First-principles data

Calculations on Cu2As (space group P4/nmm) with RPBE + Boltzmann transport (remark: the same calculation in r2SCAN missed its lab check) yield a phonon-limited resistivity at 295 K (along a) of 16.0 μΩ cm, a phonon-limited resistivity at 295 K (along c) of 20.0 μΩ cm and a phonon-limited resistivity at 295 K (averaged over directions) of 17.1 μΩ cm.

Calculations on cleavage of nitrogen from surface-bound CH2N, with CH2 and N both staying adsorbed, on tetragonal WSi2(112) terminated by silicon with RPBE//rev-vdW-DF2 (remark: the surface itself rearranges) yield an activation barrier from the adsorbed reactant of 1.05 eV.

With ωB97M-V/SMD//B3LYP-D4, we obtain for Si–Ge bond oxidation by aqueous H2O2/NH3 in the SiH2(GeH3)-GeH3 cluster model of SiGe (3 additional explicit water molecules, 1 M preassociated etchant, stepwise oxidation) (remark: this method missed its lab check) an electronic energy of the reactant complex relative to the separated reactants of -28.5 kJ/mol, an electronic energy of the first transition state relative to the separated reactants (Si-O forms) of -3.0 kJ/mol, an electronic energy of the intermediate relative to the separated reactants (adduct) of -11.1 kJ/mol, an electronic energy of the second transition state relative to the separated reactants (Ge-O forms, Si-Ge breaks, O-O breaks and 2 H transfers) of 24.2 kJ/mol and an electronic energy of the product complex relative to the separated reactants of -449.9 kJ/mol.

Calculations on an O vacancy near the interface of amorphous Al2O3 on monolayer MoS2 (1.5 Å into the amorphous Al2O3 from interface 1, total charge 0, reaction: the O vacancy + H2 → 2 H on its cations) with r2SCAN+rVV10 (remark: one path at one site in one model; an end point may not be fully relaxed; may include a change elsewhere in the stack; not checked against measurements) yield an energy of the final state relative to the neutral site alone and H2 in the gas of -0.77 eV.

Calculations on a single Ru adatom on Nb(1 ML, pseudomorphic)/W(110) with r2SCAN+rVV10 (remark: the added element's arrangement is assumed) yield a distance to the nearest Nb atom (at the easiest hop's saddle) of 2.36 Å, a height above the clean surface's outermost atom (at the easiest hop's saddle) of 1.85 Å, a Bader charge (at the easiest hop's saddle) of -0.88 e and a magnitude of its Hirshfeld spin moment (at the easiest hop's saddle) of 0.00 μB.

With r²SCAN, we obtain for an In atom (bonded to 6 O; 3.54 Å from the defect) at interstitial H (charge -1; as H on metal; nearest metals In at 1.9 Å, Zn at 2.0 Å, In at 2.0 Å, Ga at 3.2 Å and In at 3.5 Å) in amorphous In-Ga-Zn oxide (In:Ga:Zn = 4:1:1) (remark: not checked against measurements; a learned potential made the glass; usually not the lowest form at this charge; without the cell's charged background, about 0.2 eV higher per unit of positive charge; with the core hole its sign may differ) an initial-state In 1s binding-energy shift (relative to its element's mean in the defect-free film) of 0.07 eV and an initial-state In 1s binding-energy shift (relative to the same atom without the defect) of 0.03 eV.

With ωB97M-V//r2SCAN+rVV10, we obtain for MoO2Cl2 adsorbed on a full inhibitor layer of butanethiol (bound by BuSH + OH* → C4H9S* + H2O; 2.7 per nm²) on amorphous TiO2 surface bearing 4.1 OH groups per nm² (1.46 nm² surface unit cell) (remark: not checked against measurements; one patch of a glass that a learned potential made) a molecular adsorption energy (negative if bound) of -1.37 eV.

Calculations on Hf0.5Zr0.5O2 (Pca2₁) doped with Ge at 6.25% of the cation sublattice (Hf15Zr15Ge2O64 SQS (one configuration), (111) film strained biaxially by +2%, collective polarization reversal, anions crossing the cation planes, Pbcm-mediated) with r2SCAN+rVV10 (remark: this method missed its lab check; real films switch at far lower fields) yield an intrinsic coercive field from the path's steepest slope (forward) of 20.5 MV/cm and an intrinsic coercive field from the path's steepest slope (backward) of 17.9 MV/cm.

Calculations on breakdown of RhCl(PF3)2* into RhCl(PF3)* and PF3* on an Rh(111) surface carrying a preadsorbed Si layer of 10.2 atoms per nm² (1.57 nm² surface supercell) with harmonic transition-state theory on RPBE//rev-vdW-DF2 (remark: an adsorbed state may be short-lived; it may split as it lands; the surface itself rearranges; only an estimate, as no saddle converged; may be too fast, as any rise to the separated fragments isn't counted) yield a log10 of the forward rate constant in s⁻¹ (200 °C) of 4.3, a log10 of the forward rate constant in s⁻¹ (300 °C) of 5.7 and a log10 of the forward rate constant in s⁻¹ (400 °C) of 6.6.

With r2SCAN ΔSCF on r2SCAN+rVV10 geometries, we obtain for a C atom (in C8H21HfN2O; bonded to 3 H and C; one of 4 alike) of the adsorbed product of the step O-Hf(NEt2)3* + H2O → O-Hf(NEt2)2(OH)* + HNEt2 (earlier: Hf(NEt2)4 binds at O-H and loses NEt2 as HNEt2) on hydroxylated monoclinic HfO2(-111), with 2.3 terminal OH and 2.3 bridging OH per nm² (coverage 0.76 per nm²) (remark: its lab check passed, but had no case like this; the product may have lower forms) a core-level C 1s binding energy (from the vacuum level of the adsorbate-free surface, calibrated to one measured line) of 289.69 eV.

Calculations on the elementary step CH2CH* + * → CH2C* + H* on Ru(10-15) with harmonic transition-state theory on r2SCAN+rVV10//rev-vdW-DF2 (remark: the same calculation in rev-vdW-DF2 missed its lab check on barriers) yield a log10 of the forward rate constant in s⁻¹ (200 °C) of 9.6, a log10 of the forward rate constant in s⁻¹ (300 °C) of 10.3, a log10 of the forward rate constant in s⁻¹ (400 °C) of 10.8 and a log10 of the backward rate constant in s⁻¹ (300 °C, per site at unit coverages) of 3.5.

Calculations on gaseous RuCpCl(CO)2⁺ (cation of: dicarbonylchloro(cyclopentadienyl)ruthenium) with ωB97M-V//ωB97X-D3(BJ) yield a ground-state spin multiplicity of 2.

With ωB97M-V/C-PCM//B3LYP-D4, we obtain for the aqueous cleavage of the Hf-O bond of Hf(OH)3-OY(OH)2(H2O) (a cluster model of doped or mixed HfO2) by acid hydrolysis with H3O⁺ (3 further explicit waters, etchant at 1 mol/L, hydrolysis) (remark: this method missed its lab check; the change with temperature is unreliable; the metal has fewer neighbors than in many solids, so may react far more easily than its film; the metal may hold too few waters; ωB97M-V's barriers on metals are below measured ones; forms with a further bridge, which can be much lower, were left out) a log10 of the Eyring rate per bond in s⁻¹ (80 °C, 1 mol/L of etchant) of 7.8 and a log10 of the Eyring rate per bond in s⁻¹ (160 °C, 1 mol/L of etchant) of 8.8.

With PBEsol ΔSCF on r2SCAN+rVV10 geometries, we obtain for an O atom (bonded to H and O, and to Ru of the surface) of intact adsorbed H2O2 on clean RuAl(110) (adsorbed at a surface density of 1.00 × 10¹⁴ per cm²) (remark: not checked against measurements; at best metastable, as a reacted form is lower) a core-level O 1s binding-energy shift (relative to O bonded to H and O in gaseous H2O2, after adding the adsorbate-free surface's work function) of -2.99 eV.

With r2SCAN+rVV10, we obtain for the etch step (*Si)GeCl3 → *SiCl + GeCl2(g) (GeCl2 leaving) on Si(111):H (1 H per top Si) (1.15 nm² supercell) a length of the new Si-Cl bond in the product of 2.09 Å.

Calculations on gas-phase negative ion formation via e⁻ + POF2 → POF⁻ + F with PBE0-D3(BJ)//ωB97X-D3(BJ) (remark: not checked against measurements) yield a thermochemical threshold energy at 0 K of 2.44 eV.